DFT results

Task: estimate the r²SCAN result for Zn_Si in zinc blende SiC (spin magnetic moments of 2 and 1 μB in charge states 0 and -1, respectively) (remark: the carrier changes its orbital on the way; from an extrapolated curve; such barriers missed their lab check, and real ones can be far lower).
Answer: classical capture barrier from the configuration-coordinate curves (electron capture at charge 0) 1.57 eV, Marcus capture barrier (electron capture at charge 0) 1.06 eV, classical capture barrier from the configuration-coordinate curves (hole capture at charge -1) 0.23 eV and Marcus capture barrier (hole capture at charge -1) 0.14 eV

Q: What does PW6B95-D3(BJ)//ωB97X-D3(BJ) give for the gas-phase oxygen atom transfer reaction PtCl₂(CO)₂ + N₂O → PtOCl₂(CO)₂ + N₂ (remark: the same calculation in ωB97M-V missed its lab check on activation energies; a lower saddle may exist; strong spin-orbit coupling is left out; a far lower saddle may exist)?
A: The activation enthalpy at 298 K (from separated reactants, triplet path) is 310.6 kJ/mol.

Task: estimate the TASK on r2SCAN geometries result for InGaZnO₄ (R3m) containing 1.4×10²¹ cm⁻³ of Re_Zn defects (11.1% of Zn sites) (Ga/Zn layered crystal (distinct Ga and Zn layers), neutral dopant superlattice, pristine r2SCAN lattice constants, dopant site symmetry 1, without spin-orbit coupling) (remark: the same calculation in HSE06 missed its lab check; another form is close in energy, and other methods may prefer it).
Answer: calculated change in the band gap on doping (between the host-like band edges) 0.134 eV

Task: estimate the RPBE//rev-vdW-DF2 result for the reaction HCOOH* → HCO* + OH* on Rh(211) precovered with 5.6 Cl per nm² (1.07 nm² cell) (remark: the barrier may be too high, as the path starts above the reactants' lowest state; the layer rearranges into a higher form than its reference, and a lower one may exist; the reactant is unbound in this method, so this means little).
Answer: activation barrier from the adsorbed reactant 1.45 eV

Task: estimate the PBEsol on r2SCAN geometries result for interstitial Ag in amorphous SiOCN containing 11% H (q = +1, mean over supercells) (remark: not checked against measurements; the glass is a bond-switching model).
Answer: barrier to migrate 10 Å from its lowest site 0.87 eV

Task: estimate the HISS result for C on O's site in hexagonal La2O3 in P-3m1 (net spin 0 μB at charge +4 and 1 μB at charge +3, in a metastable form at charge +3) (remark: it has rearranged away from the named sites; one charge is never the lowest (negative U); the host also self-traps holes; such values missed their lab check).
Answer: vertical emission energy if radiative (hole capture at charge +3) 2.19 eV and vertical photoionization energy (hole release from charge +4) 5.17 eV

Task: estimate the LAK on r2SCAN+rVV10 geometries result for 2H-phase MoS₂ (P63/mmc) with 4.17% Tc-for-Mo substitution (dopant concentration 7.7×10²⁰ cm⁻³) (bulk layered host, neutral dopants in periodic supercell geometry, lattice held at undoped r2SCAN+rVV10 values, site sym. mm2, w/o SOC) (remark: not checked against measurements; another form is close in energy, and other methods may prefer it).
Answer: calculated mean energy of the majority-spin Tc d level in the gap (above the valence band edge) 0.58 eV, calculated bottom of the majority-spin Tc d level in the gap (above the valence band edge) 0.42 eV, calculated top of the majority-spin Tc d level in the gap (above the valence band edge) 0.65 eV, filling of the majority-spin Tc d level in the gap 100 % and share on Tc of the majority-spin Tc d level in the gap 30 %

Q: What does HSE06 give for Zn on Ga's site next to a vacancy of O in InGaZnO4 in P2/m (Ga and Zn ordered in rows, charge 0, spin 1/2, on the O site with 2 Ga and 2 Zn at a mean 1.99 Å, about Cs symmetry, nucleus: Zn with 4 O at 1.97 to 2.21 Å, with the most spin, mean of 2 alike) (remark: this charge is never the stable one)?
A: The quadrupole coupling eQVzz/h of ⁶⁷Zn is 26.3 MHz, the field-gradient asymmetry η is 0.32, the net spin on the atom (in its Voronoi cell) is 0.216 electrons, the net s spin on the atom (in its PAW sphere) is 0.042 electrons, the net p spin on the atom (in its PAW sphere) is 0.035 electrons and the net d spin on the atom (in its PAW sphere) is 0.006 electrons.

Q: What does TASK give for a V_O–F complex near the interface of SiO₂ with Si(001), model 3 (0.4 Å deep in a-SiO₂, measured from interface 1) (remark: one site in one model; the passivant doesn't stay bonded at the defect; its rebonding leaves an atom further out short of a bond; its depth differs with its charge; the same calculation in HSE06 missed its lab check)?
A: The transition level above valence band of Si (0/-1) is 0.90 eV.

Q: What does HISS give for a Si dangling bond (back-bonded to two Ge and one O) near the HfO₂/SiO₂/Si₀.₇₅Ge₀.₂₅(001) interface with Si₀.₇₅Ge₀.₂₅ strained to Si (0.4 Å into the Si0.75Ge0.25 from interface 4, the lower (001) face of Si0.75Ge0.25 against SiO2, total charge 0, reaction: Si• + HF → Si-F + H) (remark: one path at one site in one model; the released atom ends up bonded, not free; an end point may not be fully relaxed; more than one step, with one saddle converged; not checked against measurements)?
A: The energy of the transition state relative to the neutral dangling bond alone and HF in the gas is 0.96 eV.

Q: What does harmonic transition-state theory on r2SCAN+rVV10//rev-vdW-DF2 give for CNH* dissociation into NH* and C* on the Al-terminated NiAl(100) surface (remark: the same calculation in rev-vdW-DF2 missed its lab check on barriers)?
A: The log10 of the forward rate constant in s⁻¹ (200 °C) is 1.5, the log10 of the forward rate constant in s⁻¹ (300 °C) is 3.6, the log10 of the forward rate constant in s⁻¹ (400 °C) is 5.0 and the log10 of the backward rate constant in s⁻¹ (300 °C, per site at unit coverages) is -4.1.

Q: What does r2SCAN+rVV10//rev-vdW-DF2 give for the reaction O2* → 2 O* on Ir(111) precovered with 1.9 (Cp) per nm² (1.61 nm² cell) (remark: the same calculation in rev-vdW-DF2 missed its lab check on clean surfaces' barriers; the layer has a lower arrangement that the search missed; the clean surface's cell may differ in width)?
A: The energy of the transition state less that on the clean surface, both relative to the gas is -0.17 eV.

Q: What does PBE0-D3(BJ)//ωB97X-D3(BJ) give for the gas-phase dissociative ionization e⁻ + ZnH(NMe2) → ZnH + NMe2⁺ (rearranged) + 2 e⁻ (remark: not checked against measurements)?
A: The thermochemical threshold energy at 0 K is 8.68 eV.

Q: What does rev-vdW-DF2 give for an adsorbed 6-atom W cluster on hydroxylated monoclinic-phase HfO₂(-111) carrying 2.3 terminal and 2.3 bridging OH per nm² (before reaction with the surface) (remark: the same calculation in r2SCAN+rVV10 missed its lab check; rests on an intact structure that is metastable against reacting with the surface; a lower structure may have been missed; the program warned about an electronic state; the flat form isn't level)?
A: The energy of the heaped or upright form less the flat-lying form is -2.79 eV.

Task: estimate the ωB97M-V with measured sublimation enthalpies and rev-vdW-DF2's formation energy of the solid result for Ti₅Si₃ deposition via 5 TiCl₄(g) + 13 SiH₃CH₃(g) → Ti₅Si₃(s) + 10 SiCl₂(g) + 13 H₂(g) + 13 CH₄(g) (remark: this method missed its lab check).
Answer: reaction enthalpy at 298 K 7.83 eV

Task: estimate the LAK on r2SCAN geometries result for heavily doped GaAs (F-43m) with 3.12% substitution of Ga by B ([B] = 6.9×10²⁰ cm⁻³) (neutral dopants in a periodic supercell, undoped r2SCAN lattice parameters, without SOC) (remark: not checked against measurements).
Answer: shift on doping of the lowest level into which the conduction band edge splits -0.146 eV, spectral weight of the lowest level into which the conduction band edge splits 77 %, shift on doping of the second-lowest level into which the conduction band edge splits 0.196 eV and spectral weight of the second-lowest level into which the conduction band edge splits 21 %

Task: estimate the PBEsol result for zinc-blende Al₀.₇₅Sc₀.₂₅N with charge-compensating vacancies on 2.08% of the cation sublattice and 2.08% of the N sublattice (fully relaxed, single Al₃₅Sc₁₂N₄₇ SQS).
Answer: lattice constant a 4.496 Å

Q: What does HSE06 give for the Gaᵢ-N_O associate in β-Ga₂O₃ (charge +1, spin 1/2, on the O site with 3 Ga at a mean 1.87 Å, about Cs symmetry, nucleus: O with 3 Ga at 1.83 to 1.85 Å, 1.85 Å from the atom with the most spin) (remark: this charge is never the stable one)?
A: The isotropic ¹⁷O hyperfine coupling a is -98.1 MHz, the axial ¹⁷O hyperfine coupling b (A∥ = a + 2b) is -8.72 MHz, the quadrupole coupling eQVzz/h of ¹⁷O is 5.71 MHz, the field-gradient asymmetry η is 0.19, the net spin on the atom (in its Voronoi cell) is 0.065 electrons and the net s spin on the atom (in its PAW sphere) is 0.011 electrons.

Task: estimate the rev-vdW-DF2 result for the reaction Ni(CH2CHCH2)(Cp)* → Ni(cyclo[CCHCHCHCH])(CH2CHCH2)* + H* on Ni-terminated δ-Ni2Si(100) (axes b < a < c) precovered with 22.9 Ni per nm² (slab area 1.05 × 10⁻¹⁴ cm² per cell) (remark: the program warned about an electronic state).
Answer: C-H distance in the transition state (breaking bond) 1.65 Å, magnitude of the transition state's imaginary frequency (rigid slab) 906 cm-1, net Bader charge on the adsorbate in the transition state -0.67 e and zero-point correction to the forward barrier -0.11 eV

Q: What does rev-vdW-DF2 on r2SCAN+rVV10 geometries give for the reaction Si-Si + HCl → Si-Cl + H-Si of one molecule with one Si-Si bond in Si-rich a-SiN:H with 13 at.% H (Si₅₂N₅₆H₁₆ model) (at one representative 2.44 Å bond, attacked Si coordinated to 3 N and 1 Si, leaving Si coordinated to 3 N and 1 Si at 90°, 114° and 119° to that bond) (remark: the same calculation in r2SCAN+rVV10 missed its lab check on reaction energies; the glass is a bond-switching model)?
A: The reaction energy (from the free gas and the empty glass, negative if favourable) is 1.65 eV.

Q: What does harmonic transition-state theory on rev-vdW-DF2 give for the reaction MoOF4* → MoF4* + O* on Mo(110) precovered with 3.6 C2H5 per nm² (1.12 nm² cell) (remark: this method missed its lab check on clean surfaces' barriers; may be too fast, as any rise to the separated fragments isn't counted)?
A: The log10 of the reaction probability per collision from the gas (300 °C, if the layer doesn't block it) is 0.0.

Q: What does LDA give for an α-In2Se3-type monolayer of AlInS2Se (S-Al-Se-In-S from the bottom) (relaxed from a polar start, fourfold metal below and sixfold above) (remark: not checked against measurements; another form is lower than the polar one)?
A: The valence band maximum relative to the vacuum above is -6.586 eV and the conduction band minimum relative to the vacuum above is -5.532 eV.

Task: estimate the HSE06 (relaxed in HSE06) result for substitutional Cl on the O site in amorphous Ga-Zn-O (Ga:Zn = 1:5) (O site, original bond lengths 1.82 Å (Ga) and 1.94, 2.07, 2.11 Å (Zn)) (remark: a learned potential made the glass; not checked against measurements; one site in one model).
Answer: Fermi level, counted upwards from the conduction band minimum, at which the ion takes two electrons and parts into a neutral O vacancy and a distant ion (charge +1) -0.32 eV

Q: What does rev-vdW-DF2 give for the band of the N-C stretch of CH3 bonded to N (one mode per cell) at the reacting site after the step NMe2* → NMe* + CH3* (earlier: NMe2 is adsorbed alone) on clean Ru(0001) surface (computational cell 1.0 nm² in area) (remark: the product may have lower forms)?
A: The mean length of the stretching bonds is 1.460 Å.